DFT results

gallium phosphide (space group #216), (111) ISF, under 2% tensile biaxial strain in the plane
functional: r²SCAN
remark: not checked against measurements
fault energy per unit area: 63.2 mJ/m²

a-HfO₂ with an OH site density of 6.7 sites/nm², reaction C3H7Cl2Si* + H2O → C3H8Cl2OSi + H* at a full inhibitor layer of trichloro(propyl)silane (bound by Si(nPr)Cl3 + H* → SiC3H7Cl2* + HCl; 2.5 per nm²), 1.19 nm² cell, gas at 10 Pa
functional: transition-state theory on r2SCAN+rVV10
remark: this method missed its lab check on layers' densities and losses; a higher saddle may lie on the way; a lower path may exist; one patch of a glass that a learned potential made; other bonds change too; the loss may only thin the layer; with estimated vibrations
log10 of the site-normalised net rate (s⁻¹) at 150 °C, parallel reactions not considered: -9.8
log10 of the site-normalised net rate (s⁻¹) at 250 °C, parallel reactions not considered: -7.9
log10 of the site-normalised net rate (s⁻¹) at 350 °C, parallel reactions not considered: -6.6
log10 of the site-normalised net rate (s⁻¹) at 450 °C, parallel reactions not considered: -5.6

ScAg₂ (space group #139), r2SCAN structure
functional: r2SCAN + spin-orbit coupling
ballistic conductance per unit area across the (001) plane: 0.411 ×10¹⁵ S/m²
ballistic conductance per unit area across the (100) plane: 0.438 ×10¹⁵ S/m²
ballistic conductance per unit area across the (110) plane: 0.482 ×10¹⁵ S/m²
ballistic conductance per unit area across the (101) plane: 0.451 ×10¹⁵ S/m²
ballistic conductance per unit area across the (111) plane: 0.474 ×10¹⁵ S/m²

V-for-W substitution in 4% biaxially tensile-strained freestanding monolayer 2H-WSe₂
functional: HSE
remark: such sites, shapes and spins missed their lab check
total spin magnetisation (q = +1): 2 μ_B
shortest V–Se bond length, charge state +1: 2.55 Å
Bader charge of V for the defect in charge state +1: 1.32 e
total spin magnetisation (q = 0): 1 μ_B
shortest V–Se bond length, charge state 0: 2.55 Å
Bader charge of V for the defect in charge state 0: 1.33 e

substitutional N at a lattice site 4.0 Å below the stepped Mo(321) surface, N relaxes off the site
functional: rev-vdW-DF2
N z-coordinate relative to the top atoms of the clean slab (positive towards vacuum): -2.85 Å
displacement Δr of N from its nominal lattice site: 1.49 Å
closest nitrogen–molybdenum contact distance: 2.03 Å
q_Bader(N): -1.30 e
maximum host-atom displacement Δr_max: 0.33 Å

the reaction Ru(EtCp)2(g) + 14 NH3(g) → Ru(s) + 14 HCN(g) + 23 H2(g)
functional: RPBE//rev-vdW-DF2
remark: this method missed its lab check, putting depositions too far uphill
ZPE-uncorrected reaction energy (electronic energies only): 28.82 eV
ΔG at 200 °C with each gas at 1 bar: 9.28 eV
ΔG at 300 °C with each gas at 1 bar: 6.33 eV
ΔG at 400 °C with each gas at 1 bar: 3.31 eV

(Ca, Si) co-doped layered hexagonal AlN with 8.33% Ca and 8.33% Si on the cation sites, layers held flat, clamped to the wurtzite phase's (0001) plane at +2% biaxial strain, one quasi-random Al40Ca4Si4N48 cell
functional: r2SCAN+rVV10
remark: not checked against measurements
energy relative to the wurtzite film: 320.8 meV per formula unit

amorphous HfO₂/amorphous SiO₂ stack sandwiched between TiN(001) electrodes with 1.7 additional oxygen atoms/nm², O atom (bonded to 4 Hf at 2.09 to 2.58 Å; 2.4 Å from the defect's centre; 4.0 Å into the amorphous HfO2 from the electrode's outer plane) at an O vacancy (4.5 Å into the amorphous HfO2 from the electrode's outer plane) in a stack
functional: r2SCAN ΔSCF
remark: atoms' shifts narrowly missed their lab check; one small model of the interface; a lower structure may be missing; the shift's zero is unsure by a few tenths of an eV
O 1s binding energy minus its average over sites 3 to 5.5 Å from the metal in amorphous HfO₂ without the defect: -0.08 eV

Ge-site-doped SiGe (F-43m) with 8.7×10²⁰ In atoms per cm³ (3.7% of that sublattice), ordered alloy, periodic array of neutral dopants, at the undoped r2SCAN lattice, no spin-orbit coupling
functional: LAK on r2SCAN geometries
remark: not checked against measurements
dopant-induced energy shift of the lowest-lying state split from the valence-band edge: -0.579 eV
spectral weight of the lowest sublevel of the split valence band edge: 17 %
energy of the second-lowest VBM-derived level in the doped crystal relative to the undoped VBM: 0.239 eV
VBM spectral weight (second split component from the bottom): 81 %

gaseous AsI2
functional: ωB97M-V//PBE0-D3(BJ)
ground-state 2S+1: 2

In in place of one Ti atom 4.0 Å below the Al-terminated Al3Ti(110) surface
functional: BEEF-vdW on rescaled rev-vdW-DF2 geometries
remark: the same calculation in rev-vdW-DF2 missed its lab check on pure metals
substitution energy of In for Ti (In referenced to gas-phase InH₃ minus 3/2 H₂, Ti to solid Ti): 0.32 eV

amorphous Al2O3 with 7.2 OH per nm², reaction AlMe2(OiPr) → AlC5H13O(H)* (in which the surface's O-H bond parts, with what it took from the surface in brackets; AlMe2(OiPr) = isopropoxodimethylaluminium), 1.11 nm² cell
functional: r2SCAN+rVV10
remark: not checked against measurements; one patch of a glass that a learned potential made; the slab has a lower form
reaction energy before product desorption, relative to the separated reactants: -2.57 eV

Y-doped layered hexagonal GaN (33.3% of cation sites, layers held flat), clamped to the wurtzite phase's (0001) plane at +2% biaxial strain, one quasi-random Ga32Y16N48 cell
functional: r2SCAN+rVV10
remark: not checked against measurements
energy relative to the wurtzite film: 254.3 meV per formula unit

bare W(110), surface W atom (bonded to 10 W, and to 2 C of the adsorbate; 0.1 Å above the adsorbate-free surface's top heavy atom; one of 2 alike) beside intact adsorbed aniline, coverage 0.88 per nm²
functional: RPBE ΔSCF on r2SCAN+rVV10 geometries
remark: its lab check passed, but had no case like this
binding energy E_b of the tungsten 4f7/2 level with respect to the Fermi energy after calibration to one experimental line: 31.27 eV
W 4f7/2 CLS relative to the substrate component: -0.12 eV

amorphous In-Ga-Zn oxide (In:Ga:Zn = 3:2:1), O atom (neighbours Ga at 1.80 Å (which has 3 O), In at 2.13 Å (6 O), In at 2.61 Å (6 O); 3.09 Å from the defect) at an O vacancy (charge +1; the missing O was bonded to 2 In and 2 Ga; nearest metals Ga at 1.8 Å, Ga at 1.9 Å, In at 2.2 Å, In at 2.4 Å and Ga at 3.5 Å)
functional: r²SCAN
remark: not checked against measurements; a learned potential made the glass; this form is never the stable one in HSE06
isotropic ¹⁷O hyperfine constant a_iso: -48.2 MHz
smallest-magnitude principal value of the ¹⁷O hyperfine tensor: -34.4 MHz
¹⁷O hyperfine principal value (intermediate in magnitude): -34.7 MHz
¹⁷O hyperfine coupling A_zz (largest-magnitude principal value): -75.6 MHz

amorphous InGaZnO₄ generated with a cooling rate of 270 K/ps, O atom (bonded to 1 In and 3 Zn; 3.35 Å from the defect) at interstitial H (charge -1; as H on metal; nearest metals In at 1.9 Å, In at 1.9 Å, Zn at 2.9 Å, Ga at 3.1 Å and Zn at 3.7 Å)
functional: r²SCAN
remark: such values missed their lab check; a learned potential made the glass; usually not the lowest form at this charge
¹⁷O quadrupolar coupling constant C_Q: 2.40 MHz
EFG tensor asymmetry: 0.75

the gas-phase dissociative electron attachment e⁻ + CrF5 → CrF4⁻ + F
functional: PBE0-D3(BJ)//ωB97X-D3(BJ)
remark: not checked against measurements
thermodynamic threshold (T = 0 K): -2.09 eV

Si dangling bond (backed by two Si and one O) with Sb in place of the Si near the interface of HfO2 on Si(001), 0.5 Å into the Si from interface 1, the upper (001) face of Si against HfO2
functional: HSE
remark: one site in one model; this method missed its lab check
isotropic Sb-121 hyperfine coupling constant of the atom with the largest spin density, charge state -1: 73.2 MHz

hcp calcium
functional: r2SCAN + Boltzmann transport
electrical resistivity due to phonon scattering at 295 K, current along a: 8.72 uOhm cm
electrical resistivity due to phonon scattering at 295 K, current along c: 6.94 uOhm cm
direction-averaged phonon-limited resistivity at 295 K: 8.03 uOhm cm

gaseous Se(NH2)2, name: diamidoselenium
functional: ωB97M-V//ωB97X-D3(BJ)
remark: not checked against measurements; the ion is at best metastable
VDE of the anion: 1.43 eV

tetragonal lead titanate, point defect Sb_Pb
functional: r²SCAN
d_min(Sb–O), q = +3: 2.04 Å
off-center displacement of Sb (charge state +3): 0.39 Å
d_min(Sb–O), q = +1: 2.11 Å
off-center displacement of Sb (charge state +1): 0.38 Å
d_min(Sb–O), q = 0: 2.11 Å
off-center displacement of Sb (charge state 0): 0.39 Å

tetragonal P42/nmc phase of ZrO₂ with Si on 3.12% of the cation sublattice and charge-uncompensated vacancies on 1.56% of the O sublattice, stress-free, one quasi-random Zr31SiO63 cell
functional: DFT-LDA
remark: not checked against measurements
average high-frequency dielectric constant ε_∞: 5.81

polar orthorhombic (Pca21) Hf₀.₅Zr₀.₅O₂ with Co on 9.38% of the cation sites and compensating vacancies on 4.69% of the O sites, stress-free, one quasi-random Zr15Hf14Co3O61 cell
functional: HSE
remark: not checked against measurements
a: 5.212 Å
lattice constant b: 5.050 Å
lattice constant c: 5.076 Å

gas-phase dissociative electron attachment e⁻ + Rh(C5Me5)(C2H4) → Rh(C5Me5)⁻ + C2H4
functional: B2GP-PLYP-D3(BJ)//ωB97X-D3(BJ)
remark: not checked against measurements
thermodynamic threshold (T = 0 K): 1.85 eV